Calculated properties

Ga₄AlN₃P₂(100) surface in C2, t_film = 11.5 Å / HISS / electron affinity 4.62 eV
K₂VBr₆(110) surface in C2/m, t_film = 11.7 Å / GGA-PBEsol / work function 5.50 eV
CaCl2 in P42/mnm, (101) surface, 10.4 Å film / PET-OMAD-S (machine-learned potential) (remark: doubtful: the cells may differ in a second way, such as a distortion that only some of them made, so their differences needn't come from the stated change) / surface energy 0.31 J/m²
Hf2Mo3Cr in R-3m, Cu substituting for Cr, 1 in 4 / r2SCAN meta-GGA / lattice constant a 5.264 Å / lattice constant c 12.84 Å / mean distance from the doped site to its 6 nearest neighbours 2.650 Å / change in volume per atom 0.147 %
MgPb₃S₂Se₂(112̄0) surface in R3m, t_film = 4.1 Å / r2SCAN meta-GGA / electron affinity 2.73 eV
La₂CrGa₆ in Fm3̄m, neutral La vacancy, 36 atoms/cell / GGA-PBEsol (remark: not the ground state; doubtful) / net spin moment of the cell 3.363 μB / largest spin moment on one atom 1.138 μB
GeClBr in Pmn2₁, Sb substituting for Ge, substitution level 1/8 / rev-vdW-DF2 (remark: doubtful: it relaxed to a cell whose proportions differ from the given one's by over 8%) / substitution energy 1.35 eV
ZrNbTa₂Ge₂ in P4mm / GGA-PBEsol / volume 17.6 Å³ per atom
LiCu₃Cl₄ in I4̄2m / GFN1-xTB (tight binding) (remark: doubtful) / hole mass (harmonic mean over directions) 3.565 m_e
InGa₂AlPN₃ in Cm / MACE-MPA-0 (machine-learned potential) / energy of formation -0.38 eV per atom
Ca5Pt2 in C2/c, (001) surface, 11.2 Å film / r2SCAN+SOC / work function 2.89 eV
Li₄CuNCl₂(100) surface in Immm, t_film = 3.6 Å / GGA-PBEsol / surface energy 0.74 J/m²